HSE06-D3(BJ)//r²SCAN+rVV10 gives the reaction SiH2Cl2(g) → SiHCl2* + H* (dissociative adsorption) at neighbouring atoms of two dimers in one row (bare Si and bare Si) on clean Si(001) 2×1 (periodic surface cell, 2.36 nm²) (remark: r2SCAN+rVV10 missed its lab check on barriers; the path was followed in a higher electronic state) a ΔE‡ (from the adsorbed state) of 0.35 eV, an ETS − E(separated reactants) of -0.23 eV, a reverse activation barrier Ea(rev) of 2.09 eV and an effective energy barrier (largest climb from any state to any later state on the path) of 0.35 eV.

rev-vdW-DF2//r²SCAN+rVV10 gives the reaction OH* + PhPO3H2 → C6H6O3P* + H2O (PhPO3H2 = phenylphosphonic acid) on amorphous SiO2 with 4.1 OH per nm² (1.45 nm² cell) (remark: r2SCAN+rVV10 missed its lab check on barriers; one patch of a glass that a learned potential made; the slab has a lower form) a barrier height measured from the adsorbed state of 0.83 eV and an energy of the transition state with respect to the separated reactants of -0.75 eV.

ωB97M-V//r²SCAN+rVV10 gives the reaction CH3* + H* → CH2* + H2(g) (elimination from an adsorbed fragment; the group's H leaves with the other site's H) at two bonded surface atoms (Ga-CH3 and N-H) on otherwise clean GaN(10-10) (1.32 nm² cell) (remark: not checked against measurements) an activation barrier of 5.00 eV.

r²SCAN+rVV10 predicts that the reaction MoF6 → MoF5* + F* (opening one of the surface's Si-N bonds) on a-Si2N2O surface with 1.7 NH2 nm⁻², 3.4 OH nm⁻² and 3.4 NH nm⁻² (simulation cell cross-section 1.18 nm²) (remark: this method missed its lab check on barriers; a higher saddle may lie on the way; includes a surface proton's move; its edge-sharing tetrahedra may be unusually reactive; one patch of a glass that a learned potential made; the slab has a lower form) has a barrier height measured from the adsorbed state of 1.54 eV.

rev-vdW-DF2 on r²SCAN+rVV10 geometries predicts that the reaction Si-H + CH3OH → Si-OCH3 + H2 of one molecule with one Si-H bond in amorphous Si44N62H26 (a model of SiN:H at 20 at.% H concentration) (via the lowest-energy TS located among the bonds studied) (remark: barely checked against measurements; the glass is a bond-switching model; probably about 0.2 eV too low, to judge by coupled cluster on molecules) has an activation energy Ea from the lowest-energy pre-reaction state at the bond of 1.53 eV.

rev-vdW-DF2//r²SCAN+rVV10 predicts that the reaction GeH2(g) + Cl* → GeH2Cl* (insertion in a surface bond) at a surface Ge atom on Cl-covered Ge(001)-2×1 (2.56 nm² cell) (remark: not checked against measurements; a barrierless path may exist; a lower path may exist) has a ΔE‡ (from the adsorbed state) of 0.03 eV, an ETS − E(separated reactants) of -0.64 eV, a reverse activation barrier Ea(rev) of 1.41 eV and an effective energy barrier (largest climb from any state to any later state on the path) of 0.03 eV.

r²SCAN+rVV10 gives the ligand transfer F* + HI → I* + HF, which hands I to a top Zn atom (originally bonded to 4 F and 1 O) on fluorinated wurtzite ZnO (10-10) surface with an F coverage of 11.9 nm⁻² (1.34 nm^2 surface supercell) (remark: this method missed its lab check on barriers; the surface is metastable, as it has a lower form) a barrier height measured from the adsorbed state of 0.07 eV, an ETS − E_separated reactants of -0.37 eV, a reverse activation energy from the adsorbed products of 0.69 eV and an overall barrier height with desorption, max(Ej − Ei) for state j after state i of 0.26 eV.

RPBE//r²SCAN+rVV10 gives the reaction BuNH2 → C4H10N* + H* (by N-H scission, with the H going to the surface's N; BuNH2 = butylamine) on pristine TiN(100) (simulation cell cross-section 1.16 nm²) (remark: r2SCAN+rVV10 missed its lab check on barriers) a barrier height measured from the adsorbed state of 1.13 eV and an energy of the transition state with respect to the separated reactants of 1.09 eV.

r²SCAN+rVV10 gives the reaction C5H9O2* + H2O → tBuCOOH + OH* at a full inhibitor layer of pivalic acid (bound by tBuCOOH + NH2* → C5H9O2* + NH3; 3.4 per nm²) on amorphous Si3N4 with 4.3 NH2 and 4.3 NH per nm² (1.16 nm² cell) (remark: this method missed its lab check on layers' densities and losses; a higher saddle may lie on the way; its edge-sharing tetrahedra may be unusually reactive; one patch of a glass that a learned potential made; the slab has a lower form) a barrier height measured from the adsorbed state of 0.99 eV and an energy of the transition state with respect to the separated reactants of 0.53 eV.

optB88-vdW//r²SCAN+rVV10 gives the reaction AlEt3 → C6H14Al* + H* (by C-H scission; AlEt3 = triethylaluminium) on bare W(110) (1.13 nm² cell) (remark: r2SCAN+rVV10 missed its lab check on barriers; a lower path may exist; a lower, reacted state exists) a barrier height measured from the adsorbed state of 0.39 eV.

optB88-vdW//r²SCAN+rVV10 gives the reaction OH* + pyrrole → NC4H4* + H2O on a-Al2O3 (7.2 OH/nm²) (simulation cell cross-section 1.11 nm²) (remark: r2SCAN+rVV10 missed its lab check on barriers; includes a surface proton's move; one patch of a glass that a learned potential made; other bonds change too; the slab has a lower form) a barrier height measured from the adsorbed state of 1.11 eV.

r²SCAN on r²SCAN+rVV10 geometries predicts that the reaction Si-C + NH3 → Si-NH2 + H-C of one molecule with one Si-C bond in amorphous Si28B24N54C8H10 cell representing SiBCN with 8 at.% H (one typical bond, r = 1.88 Å, θ(Si–C–X) = 77°/99°/115°, nearest neighbors of attacked Si: 3 N and 1 C, of leaving C: 1 B and 3 Si) (remark: barely checked against measurements; the glass is a bond-switching model; other bonds change too; this glass's gap and easiest reactions may be those of defects; probably about 0.2 eV too low, to judge by coupled cluster on molecules; the highest of 2 saddles; the H passes by way of another atom; includes the molecule's move from another atom, where it may react more easily; a higher saddle may lie on the way; the search may have missed a lower form) has an activation energy Ea from the lowest-energy pre-reaction state at the bond of 3.82 eV.

r²SCAN+rVV10 gives the reaction HBpin → C6H12BO2* + H* (by C-H scission; HBpin = pinacolborane) on clean (111) surface of copper (simulation cell cross-section 0.88 nm²) (remark: this method missed its lab check on barriers) a barrier height measured from the adsorbed state of 1.39 eV and an energy of the transition state with respect to the separated reactants of 0.66 eV.

HSE06-D3(BJ)//r²SCAN+rVV10 gives the reaction SiMe3(NMe2) → SiMe3* + NMe2* (with further changes of bonds; SiMe3(NMe2) = (dimethylamino)trimethylsilane) on hydroxylated monoclinic HfO2(-111) slab with a terminal OH density of 2.3 nm⁻² and a bridging OH density of 2.3 nm⁻² (simulation cell cross-section 1.31 nm²) (remark: r2SCAN+rVV10 missed its lab check on barriers; a lower path may exist) a barrier height measured from the adsorbed state of 1.23 eV and an energy of the transition state with respect to the separated reactants of -0.09 eV.

r²SCAN+rVV10 gives the reaction Ru(EtCp)2 → Ru(EtCp)* + EtCp* (Ru(EtCp)2 = bis(ethylcyclopentadienyl)ruthenium) on clean (0001) surface of ruthenium (simulation cell cross-section 1.01 nm²) (remark: this method missed its lab check on barriers; a higher saddle may lie on the way; a structure isn't fully relaxed; crowded by its periodic images; the adsorbed molecule has a nearly broken bond) a barrier height measured from the adsorbed state of 1.76 eV.

r²SCAN+rVV10 gives the reaction Me* + H* → CH4 (ligand's removal by adsorbed hydrogen; following CH4 → Me* + H*) on clean molybdenum (110) surface (periodic surface cell, 1.12 nm²) (remark: not checked against measurements; a higher saddle may lie on the way) an activation barrier of 1.58 eV and a reverse activation energy from the adsorbed products of 0.64 eV.